{"compound": "Zn5Cd3S6Te2", "space_group": "P3m1, No. 156", "system": "under biaxial strain of +1.6% in the (0001) plane", "method": "GGA-PBEsol", "total energy per atom referenced to zero strain [meV/atom]": 4.054, "average in-plane stress (σxx + σyy)/2 (tensile > 0) [GPa]": 1.710}
{"compound": "CdCu2SiTe4", "space_group": "Ama2, No. 40", "system": "shear strain of +2.25% between the [100] and [010] directions", "method": "r²SCAN", "directional harmonic mean hole mass ⟨1/mh*⟩⁻¹ [m_0]": 0.201, "total energy per atom referenced to zero strain [meV/atom]": 0.692, "shear stress τ [GPa]": 0.349}
{"compound": "Sn4S5Se2Te", "space_group": "P3m1", "system": "-2.25% uniaxial strain along [11-20]", "method": "HSE06+D3(BJ)", "electronic density of states near the Fermi level (within about 0.4 eV) [states/eV per atom]": 0.100}
{"compound": "AlCdAsTe", "space_group": "R3m, No. 160", "system": "at the lattice parameters of CdAlSbTe", "method": "HSE12", "theoretical smallest valence-to-conduction band gap at the same k-point [eV]": 0.858}
{"compound": "Ge4Si5C3", "space_group": "Pm", "system": "at 8 GPa", "method": "GFN1-xTB (tight binding)", "cell volume per atom [Å³ per atom]": 16.1}
{"compound": "mu-Nb6Co7", "space_group": "R-3m", "system": "-1% uniaxial strain along [0001]", "method": "GGA-PBEsol", "mean ε_trans [%]": 0.292}
{"compound": "Cr-Mn-Al compound Cr2Mn3Al", "space_group": "P4/mmm, No. 123", "system": "at p = 5 GPa", "method": "rMS-RPBEl", "electronic density of states near the Fermi level (within about 0.2 eV) [states/eV per atom]": 0.476}
{"compound": "RbLiTeBr4Cl2", "space_group": "C2", "method": "HSE", "cell volume per atom [Å³ per atom]": 35.3}
{"compound": "Ta-Nb-Mo-Co compound TaNb2MoCo8", "space_group": "P3m1, No. 156", "method": "GGA-PBEsol", "magnetization M [μB/atom]": 0.18}
{"compound": "Au-Pt compound AuPt5", "space_group": "C2/m, No. 12", "system": "at p = 16 GPa", "method": "MS1", "cell volume per atom [Å³ per atom]": 14.4}
{"compound": "La2Se2HF", "space_group": "P-6m2, No. 187", "method": "LDA", "lowest zone-center optical phonon frequency (negative if imaginary) [cm⁻¹]": 91.44}
{"compound": "Pt-Al compound Pt5Al3", "space_group": "Pbam, No. 55", "method": "GGA-PBEsol", "bulk modulus B [GPa]": 224}
{"compound": "Ge6H22N2O6P2", "space_group": "P21/c", "method": "MACE-MPA-0+D3(BJ) (machine-learned potential)", "cell volume per atom [Å³ per atom]": 12.3}
{"compound": "Hg2PbSeTe2", "space_group": "P3m1, No. 156", "method": "r²SCAN", "formation energy from the elements [eV per atom]": -0.21}
{"compound": "ScSiGeTaO8", "space_group": "I-4m2, No. 119", "system": "under biaxial strain of +0.8% in the (001) plane", "method": "B3LYP", "theoretical smallest valence-to-conduction band gap at the same k-point [eV]": 5.998}
{"compound": "Fe-Ru-Ga compound FeRu2Ga", "space_group": "Fm-3m, No. 225", "system": "at p = 6 GPa", "method": "r²SCAN", "magnetization M [μB/atom]": 0.81}
{"compound": "C6H12N2PdS4", "space_group": "P-1, No. 2", "system": "at p = 1.5 GPa", "method": "rVV10", "remark": "doubtful", "electron effective mass [m_0]": 4.90}
{"compound": "Ti-Mo compound Ti3Mo5", "space_group": "P4/mmm, No. 123", "system": "under biaxial strain of +1.2% in the (110) plane", "method": "HSE", "cell volume per atom [Å³ per atom]": 15.6}
{"compound": "chromium selenide (Cr3Se4)", "space_group": "P-1, No. 2", "method": "GGA-PBEsol", "magnetization M [μB/atom]": 0.00}
{"compound": "Ca3SrPo4", "space_group": "Pm-3m, No. 221", "method": "HSE", "polycrystalline Poisson's ratio ν (Hill average)": 0.242, "polycrystalline longitudinal elastic wave velocity vl [km/s]": 3.234, "transverse elastic wave velocity in the polycrystal [km/s]": 1.887, "Debye temperature ΘD from the average sound velocity [K]": 188.1}
{"compound": "Cd2CaAsSb", "space_group": "P3m1, No. 156", "method": "r²SCAN", "remark": "without LO-TO splitting", "highest optical phonon frequency at Γ [cm⁻¹]": 176}
{"compound": "Ga5ScB2N8", "space_group": "P3m1, No. 156", "system": "at the lattice parameters of ScAl5B2N8", "method": "HSE", "electron effective mass [m_0]": 0.79}
{"compound": "Sc-Ti-Ni compound ScTiNi2", "space_group": "P4/mmm, No. 123", "method": "GGA-PBEsol", "formation energy from the elements [eV per atom]": -0.45}
{"compound": "C6H9AlF3NO", "space_group": "P2_1/c, No. 14", "method": "optPBE-vdW", "theoretical smallest valence-to-conduction band gap at the same k-point [eV]": 3.759}